Computed values

[ωB97M-V/SMD//B3LYP-D4 with no outer waters] dication [RuF2(H2O)4]²⁺ in water, octahedral, triplet: bond order between ruthenium and fluorine from Wiberg analysis = 0.68, Ru–O(water) Wiberg bond order = 0.41
[ωB97M-V/SMD//B3LYP-D4 with no outer waters] aqueous [RuF4(H2O)2]⁻, octahedral, doublet: bond order between ruthenium and fluorine from Wiberg analysis = 0.43, Ru–O(water) Wiberg bond order = 0.30